Simulation summary

cobalt monogermanide (CoGe) (Pnma), (100) surface, film 8.0 angstroms in thickness; DFT (PBEsol); surface energy 2.56 J/m^2
LaCoN3(100) slab (P-1), film 8.1 angstroms in thickness; LDA+U (remark: doubtful: it includes the strain energy of another functional's geometry); surface energy 0.76 J/m^2
Cu2ZrTe3 (C2/m), (001) surface, 21.4 Å film; BEEF-vdW (remark: doubtful: it includes the strain energy of another functional's geometry); surface energy 0.35 J/m^2
Mg3Y2Co2(100) slab (Cmmm), film 9.3 angstroms in thickness; HSE06 hybrid DFT (remark: doubtful: it includes the strain energy of another functional's geometry); surface energy 1.17 J/m^2